DFT results

* an isolated pair of neutral V and Rh atoms, lowest electronic state found, head-on collision, by centre-of-mass energy: scalar-relativistic ωB97M-V (remark: not checked against measurements) distance of closest approach at 1 eV 1.567 Å, distance of closest approach at 3 eV 1.510 Å, distance of closest approach at 10 eV 1.389 Å, distance of closest approach at 30 eV 1.226 Å, distance of closest approach at 100 eV 1.006 Å, distance of closest approach at 300 eV 0.800 Å
* gas-phase reaction B(vinyl)3 → BH(vinyl)2 + C2H2: CCSD(T)//PBE0-D3(BJ) (remark: not checked against measurements) reaction enthalpy at 298 K 183.7 kJ/mol